Simulation summary

r2SCAN predicts that tetragonal Mg2TiO4 has a net magnetic moment μ of 0.00 μB per atom.
r2SCAN+rVV10 gives RhSiAs in Pmn21, #31 a net magnetic moment μ of 0.00 μB per atom.
r2SCAN gives SnWO4 in Pnna a net magnetic moment μ of 0.00 μB per atom.
r2SCAN predicts that UV2N2 (uranium vanadium nitride) in R-3m, #166 has a net magnetic moment μ of 0.25 μB per atom.
PBE gives ordered NiGe0.5Si0.5 in P21/m, #11 a net magnetic moment μ of 0.00 μB per atom.
r2SCAN+rVV10 predicts that PbSn2ClF5 in Cm, #8 has a net magnetic moment μ of 0.00 μB per atom.
PBE predicts that intermetallic Ca6YPt3 in P63mc, #186 has a net magnetic moment μ of 0.00 μB per atom.
r2SCAN gives VCo3B6 in Amm2 a net magnetic moment μ of 0.00 μB per atom.
r2SCAN gives GdVRu4Si3 in P4/nmm a net magnetic moment μ of 0.00 μB per atom.
r2SCAN gives Hf2N2S in P63/mmc, #194 a net magnetic moment μ of 0.00 μB per atom.
PBE gives AuUTe2 (gold uranium telluride) in P3m1, #156 a net magnetic moment μ of 0.74 μB per atom.
HSE06 gives LiMoF4 (lithium molybdenum fluoride) in Cmmm, #65 a net magnetic moment μ of 0.00 μB per atom.